Computed values

In experiments on Ni2Si (orthorhombic, Pnma), the resistivity is 25 μΩ cm (approximate). r²SCAN predicts that Ni₂Si [Pmmn] has a room-temperature resistivity of 12.0 μΩ-cm.